Calculated properties

r²SCAN+U gives trigonal MoO$_{6}$TaV (No. 163) a n(Ta 5d) per atom summed over filled states of 2.3, an E$_{F}$-referenced center of mass of the occupied Ta 5d partial DOS of -5.64 eV, a n(V 3d) per atom summed over filled states of 3.1, an E$_{F}$-referenced center of mass of the occupied V 3d partial DOS of -2.61 eV, a n(Mo 4d) per atom summed over filled states of 3.7 and an E$_{F}$-referenced center of mass of the occupied Mo 4d partial DOS of -4.07 eV.